{"formula": "amorphous In-Ga-Zn oxide (In:Ga:Zn = 5:1:3)", "case": "In atom (bonded to 6 O; 3.51 Å from the defect) at an O vacancy holding one H (charge +1; as H on metal; the missing O was bonded to 3 In and 1 Zn; nearest metals In at 2.0 Å, In at 2.2 Å, Zn at 2.2 Å, In at 2.7 Å and In at 3.5 Å)", "xc": "r²SCAN", "remark": "such values missed their lab check, which had only other elements; a learned potential made the glass", "¹¹⁵In NMR quadrupolar coupling parameter C_Q [MHz]": -231, "quadrupole asymmetry parameter η": 0.63}
{"formula": "bond scission in a free Zn(SH) molecule yielding Zn and SH", "xc": "r²SCAN-D4//ωB97X-D3(BJ)", "remark": "not checked against measurements", "bond strength (BDE, 0 K) [eV]": 1.41}
{"formula": "monoclinic (P21/c) HfO2 with Y on 6.25% of the cation sites, Ce on 3.12% of the cation sites and compensating vacancies on 1.56% of the O sites", "case": "stress-free, one quasi-random Hf29Y2CeO63 cell", "xc": "DFT-LDA", "remark": "not checked against measurements", "energy relative to the polar orthorhombic Pca2_1 phase [meV per formula unit]": -27.2}
{"formula": "the gas-phase reaction Si(CH3)3(N(CH3)2) + SiH(NH2)3 → SiH(CH3)3 + Si(NH2)3(N(CH3)2)", "case": "second reactant: a molecular model of a hydride on nitride; surface modeled: silicon nitride", "xc": "transition-state theory with Eckart tunneling on PW6B95-D3(BJ)//ωB97X-D3(BJ)", "remark": "not checked against measurements", "decadic logarithm of the reaction rate constant in cm³ per molecule per second at 100 °C in the high-pressure limit": -30.8, "decadic logarithm of the reaction rate constant in cm³ per molecule per second at 200 °C in the high-pressure limit": -27.9, "decadic logarithm of the reaction rate constant in cm³ per molecule per second at 300 °C in the high-pressure limit": -26.0, "decadic logarithm of the reaction rate constant in cm³ per molecule per second at 400 °C in the high-pressure limit": -24.6}
{"formula": "Mn at the Σ3 (112)[1-10] twin (coherent, symmetric tilt) in bcc Mo", "case": "dopant on Mo site, 2.74 dopant atoms/nm²", "xc": "GGA-PBEsol", "remark": "the functionals differ on the solute's moment", "Mn solute magnetic moment [μB]": 2.40}
{"formula": "hexagonal wurtzite Al0.83Sc0.17N with compensating cation and N vacancies at sublattice site fractions of 2.08% and 2.08% respectively", "case": "zero stress, single Al39Sc8N47 SQS, monodomain state", "xc": "r²SCAN+rVV10", "piezoelectric strain constant d33 [pm/V]": 12.3, "piezoelectric strain constant d31 [pm/V]": -4.3, "piezoelectric strain constant d15 [pm/V]": -2.7, "effective d33,f of a film clamped by its substrate, along c [pm/V]": 8.36}
{"formula": "reaction 3 NiCp(NO)(g) + SiCl4(g) + 7/2 H2(g) → Ni3Si(s) + 3 CpH(g) + 3 NO(g) + 4 HCl(g)", "xc": "rev-vdW-DF2", "remark": "this method missed its lab check, putting depositions too far uphill", "ZPE-uncorrected reaction energy (electronic energies only) [eV]": 4.21, "Gibbs free energy change at 200 °C for gaseous reactants and products each at 1 bar [eV]": 2.07, "Gibbs free energy change at 300 °C for gaseous reactants and products each at 1 bar [eV]": 1.62, "Gibbs free energy change at 400 °C for gaseous reactants and products each at 1 bar [eV]": 1.17}
{"formula": "copper", "sg": "Fm-3m", "case": "Nb solute–vacancy exchange jump into a neighboring Cu site, hop length 2.53 Å, hop vector (0, 0.5, 0.5) in units of the lattice vectors a, b, c", "xc": "RPBE", "remark": "not checked against measurements; may depend on the cell's size", "forward hop barrier [eV]": 0.41}
{"formula": "polar orthorhombic Hf0.5Zr0.5O2 (space group 29) with cation-site Dy at 6.25% and compensating O vacancies on 1.56% of the O sublattice", "case": "fully relaxed, single Hf15Zr15Dy2O63 SQS", "xc": "DFT-LDA", "remark": "not checked against measurements", "lattice constant a [Å]": 5.209, "unit-cell parameter b [Å]": 5.013, "unit-cell parameter c [Å]": 5.043}
{"formula": "tetragonal BaTiO3", "sg": "P4mm", "case": "C on Ba's site", "xc": "r²SCAN with HSE06 band edges", "remark": "the perfect host is probably unstable at 0 K; a further charge may be stable", "highest stable charge state [e]": 2, "lowest stable charge state [e]": 0.00}
{"formula": "amorphous oxide with a metal composition of In:Ga:Zn = 3:2:1", "case": "O atom (bonded to 1 In, 1 Ga and 2 Zn; 2.38 Å from the defect) at interstitial H (charge -1; as H on metal; nearest metals Zn at 1.8 Å, In at 1.9 Å, Ga at 2.9 Å, Zn at 3.1 Å and In at 3.1 Å)", "xc": "HSE06 on r²SCAN geometries", "remark": "such values missed their lab check; a learned potential made the glass; usually not the lowest form at this charge", "¹⁷O C_Q [MHz]": -3.06}
{"formula": "amorphous In-Ga-Zn oxide (In:Ga:Zn = 4:1:1)", "case": "In atom (bonded to 5 O; 3.14 Å from the defect) at interstitial H (charge +1; as a hydroxyl; nearest metals In at 2.7 Å, In at 2.7 Å, In at 2.8 Å, In at 3.0 Å and In at 3.1 Å)", "xc": "HSE06 on r²SCAN geometries", "remark": "such values missed their lab check, which had only other elements; a learned potential made the glass; the structure isn't a minimum in HSE06; includes a lasting rearrangement of the glass; the sign means little, as η is near 1", "¹¹⁵In NMR quadrupolar coupling parameter C_Q [MHz]": -373}
{"formula": "Si–Si bond cleavage in Si(SiH3)(OH)2-SiH3 (a cluster model of silicon) via acid hydrolysis with aqueous H3O⁺", "case": "explicit solvation by 3 extra waters, 1 molar etchant, direct channel, not via an adduct", "xc": "ωB97M-V/C-PCM//B3LYP-D4", "remark": "this method missed its lab check; the change with temperature is unreliable; probably too high, as the hydronium must stay beside the bond", "log10(k_Eyring/s⁻¹) per bond at 80 °C with 1 mol/L etchant": -11.9, "log10(k_Eyring/s⁻¹) per bond at 160 °C with 1 mol/L etchant": -9.3}
{"formula": "deprotonation of [MoF(H2O)5]²⁺ in water to give [MoF(OH)(H2O)4]⁺ and H⁺", "xc": "r²SCAN-D4/SMD//B3LYP-D4 with 12 explicit outer waters", "remark": "the same calculation in ωB97M-V/SMD missed its lab check; the method's mean absolute error on like measurements is 2.6 log units", "−log Ka at 25 °C": 3.8}
{"formula": "gas-phase dissociative ionization e⁻ + TiCl3(OPh) → TiCl2(OPh) + Cl⁺ + 2 e⁻", "xc": "ωB97M-V//ωB97X-D3(BJ)", "remark": "not checked against measurements", "thermochemical threshold at 0 K [eV]": 16.74}
{"formula": "(0001)-oriented alpha-quartz SiO2 substrate with 9.7 geminal surface hydroxyls per nm²", "case": "ordered monolayer of the aminosilane C16H37NSi (O-H* + R-SiMe2(NMe2) → O-SiMe2R* + HNMe2, R = dodecyl), grafting density 1.95 molecules/nm², 2 per simulation cell", "xc": "rev-vdW-DF2", "remark": "not checked against measurements", "reaction energy per molecule relative to the uncoated surface and gas-phase molecules (negative = favorable) [eV]": -1.31, "areal reaction energy ΔE/A (uncoated surface and gas as reference, ΔE < 0 favorable) [eV/nm²]": -2.6}